Calculated properties

We ran DD-RSH-CAM on Zr on Ba's site in rhombohedral BaTiO3 [R3m] (remark: not converged with the cell's size) and found that its ZPL energy for hole capture by the +1 charge state is 3.82 eV, its lattice relaxation energy for hole capture by the +1 charge state is 1.13 eV, its average vibrational quantum for hole capture by a center of charge +1 is 86 meV, its Huang–Rhys factor S (lower bound, hole capture, q = +1) is 13.2, its classical energy barrier for hole capture by multiphonon emission at charge +1 is 1.61 eV and its emission peak energy for radiative hole capture in charge state +1 is 2.70 eV.
We ran DD-RSH-CAM on a K atom occupying a B lattice site in c-boron monophosphide (remark: not converged with the cell's size) and found that its zero-phonon line energy E_ZPL for capture of an electron by the defect with charge +1 is 1.13 eV.
When Pt on Zn's site in zinc-blende ZnSe [F-43m] is calculated with r²SCAN with HSE06 band edges, the ZPL energy for hole capture by the -1 charge state is 1.70 eV, the lattice relaxation energy for hole capture by the -1 charge state is 0.23 eV, the average vibrational quantum for hole capture by a center of charge -1 is 21 meV, the Huang–Rhys factor S (lower bound, hole capture, q = -1) is 11.0, the classical energy barrier for hole capture by multiphonon emission at charge -1 is 2.34 eV and the emission bandwidth at 300 K for hole capture by a center of charge -1 is 0.26 eV.
We ran HSE on an Ir atom occupying a W lattice site in tungstia [P21/c, monoclinic] and found that its zero-phonon line energy E_ZPL for capture of an electron by the defect with charge 0 is 1.65 eV, its Franck-Condon shift dFC for capture of an electron by a center of charge 0 is 0.75 eV, its ⟨ħω⟩ (e⁻ capture, initial q = 0) is 89 meV, its lower limit on the Huang–Rhys factor for electron capture by a center of charge 0 is 8.5, its classical barrier for electron capture by multiphonon emission at a center of charge 0 is 0.27 eV and its PL band maximum ħω_max for radiative capture of a CBM electron in charge state 0 is 0.89 eV.
We ran DD-RSH-CAM on a Cr interstitial defect in dysprosium sesquioxide [Ia-3, cubic] (remark: a lower state may be missing; this method missed its lab check on levels) and found that its ZPL energy for hole capture by the +2 charge state is 3.66 eV, its lattice relaxation energy for hole capture by the +2 charge state is 1.87 eV, its average vibrational quantum for hole capture by a center of charge +2 is 52 meV, its Huang–Rhys factor S (lower bound, hole capture, q = +2) is 35.7, its classical energy barrier for hole capture by multiphonon emission at charge +2 is 0.42 eV and its emission peak energy for radiative hole capture in charge state +2 is 1.78 eV.
When an As atom occupying a Te lattice site in zinc-blende cadmium(II) telluride is calculated with HSE (remark: not converged with the cell's size; not checked against measurements), the zero-phonon line energy E_ZPL for capture of an electron by the defect with charge 0 is 1.32 eV, the Franck-Condon shift dFC for capture of an electron by a center of charge 0 is 0.19 eV, the ⟨ħω⟩ (e⁻ capture, initial q = 0) is 17 meV, the lower limit on the Huang–Rhys factor for electron capture by a center of charge 0 is 11.0, the classical barrier for electron capture by multiphonon emission at a center of charge 0 is 1.70 eV and the PL band maximum ħω_max for radiative capture of a CBM electron in charge state 0 is 1.13 eV.
When a Ru atom occupying a Zr lattice site in lead zirconate titanate 50/50 [R3m, rhombohedral] is calculated with r²SCAN with HSE06 band edges, the zero-phonon line energy E_ZPL for capture of an electron by the defect with charge +1 is 2.06 eV, the Franck-Condon shift dFC for capture of an electron by a center of charge +1 is 0.62 eV, the ⟨ħω⟩ (e⁻ capture, initial q = +1) is 69 meV, the lower limit on the Huang–Rhys factor for electron capture by a center of charge +1 is 9.0, the classical barrier for electron capture by multiphonon emission at a center of charge +1 is 0.83 eV and the emission linewidth at 300 K for electron capture by the +1 charge state is 0.53 eV.
When a Cu atom occupying a Ta lattice site in ferroelectric lithium metatantalate is calculated with HSE (remark: this method missed its lab check on levels), the zero-phonon line energy E_ZPL for capture of an electron by the defect with charge -2 is 3.20 eV, the Franck-Condon shift dFC for capture of an electron by a center of charge -2 is 1.05 eV, the ⟨ħω⟩ (e⁻ capture, initial q = -2) is 86 meV, the lower limit on the Huang–Rhys factor for electron capture by a center of charge -2 is 12.2, the classical barrier for electron capture by multiphonon emission at a center of charge -2 is 1.10 eV and the PL band maximum ħω_max for radiative capture of a CBM electron in charge state -2 is 2.15 eV.